Calculated properties

Calculations on Sn2Mg25As14 (P1, no. 1) with HSE06 yield a calculated band gap E_g of 1.20 eV.
Calculations on Ga2Ta6Ge9As (C2, no. 5) with r²SCAN yield a net magnetic moment μ of 0.00 μ_B/atom.
With r²SCAN+rVV10, we obtain for MoAs23Te12Se24 (Pm, no. 6) a maximum on-site magnetic moment of 1.97 μ_B, a magnetization of 0.00 T and a ferromagnetic stabilization energy relative to the lowest competing magnetic order of -5 meV per magnetic atom.
Calculations on InMgBaLiSe4 (I-4, no. 82) with r²SCAN yield an atomic volume of 27.7 Å3/atom.
Calculations on Al38VN39 (Cm) with r²SCAN yield a crystallographic density D_x of 3.30 g/cm^3, an energy relative to competing phases of 22 meV per atom and a crystal binding energy relative to isolated atoms of 5.81 eV/atom.
Calculations on the (01-15) surface of Th4Ge3Bi (R-3m) with r²SCAN+rVV10 yield a surface energy γ of 1.33 J/m2.
With r²SCAN, we obtain for CrB-type scandium monosilicide(010) (remark: on (010), nearest to Sc) an E_ads(dissociated NH3, adjacent fragments, r2SCAN) of -1.17 eV.
Calculations on dibarium silicide(111) (Fm-3m, no. 225) with the study of adsorption in HSE06+D4 (starting from r²SCAN's structures) yield a S adsorption energy (HSE06+D4) of -2.61 eV.
Calculations on the (01-15) surface of In2Al2C (R-3m) with r²SCAN yield a surface energy γ of 0.46 J/m2.
With r²SCAN, we obtain for eta-V3Zr3N a heat of formation of -0.58 eV/atom.
Calculations on Cd3Hg2CaF12 (Pmm2, no. 25) with r²SCAN yield an electronic part of the relative permittivity at the r²SCAN level of 2.78.
With HSE06, we obtain for Cu2SiTe2Se (Cmc21) a calculated E_g^dir of 1.20 eV.
With r²SCAN, we obtain for MoMg3O6(10-17) (R3, no. 146) a surface energy γ of 1.12 J/m2.
Calculations on zirconium digermanide(001) (Cmcm, no. 63) with r²SCAN yield a WF of 4.24 eV.
Calculations on Ti5OsSi12O36 (C2) with r²SCANh yield an atomic volume of 11.6 Å3/atom.
Calculations on cubic barium calcium tungstate with r²SCAN yield a bulk modulus K of 125 GPa.
With r²SCAN+rVV10, we obtain for GaCs2BTe5 (P-1, no. 2) a Wulff-shape surface energy Σγ_hkl A_hkl/ΣA_hkl of 0.21 J/m2, a surface area fraction of the dominant form on the equilibrium crystal shape of 24 %, a particle flatness (Wulff model) of 1.07, a crystal elongation from the Wulff construction of 1.89, a sphericity (Wulff construction) of 0.87 and a 5 nm particle formation energy of -0.525 eV/atom.
Calculations on GeSi9 (I-4, no. 82) with r²SCAN yield an atomic volume of 20.3 Å3/atom.
Calculations on ZnCu2SiTe2Se2(100) (C2, no. 5) with r²SCAN yield a surface energy γ of 0.36 J/m2.
With r²SCAN, we obtain for SnPdK2Se4 (I4/mcm, no. 140) an atomic volume of 27.9 Å3/atom.
With the study of a defect (r²SCAN, against HSE06's band edges), we obtain for an interstitial chlorine atom (Cl_i) in orthorhombic perovskite scandium aluminate a defect formation energy at mid-gap under the most favorable growth conditions of 9.39 eV and a mid-gap formation enthalpy ΔH_f of the Cl interstitial (Δμ_Cl = 0 relative to the element) of 8.19 eV.
With r²SCAN, we obtain for CsNi2B2 (Pmm2) an atomic volume of 19.7 Å3/atom.
Calculations on Ta3Au2B4 (Immm) with r²SCAN yield an atomic volume of 12.0 Å3/atom.
With vdW-DF3-opt2, we obtain for Nb8CuSi2S16F6 (P-3m1, no. 164) a net magnetic moment μ of 0.00 μ_B/atom.